Computed values

compound & space group & case & theory & surface energy γ [J/m²] \\
\hline
CsLi$_2$Sb (cesium lithium antimonide) & Pmmn & (100) face, 19.1 Å thick & DFT-PBEsol & 0.5 \\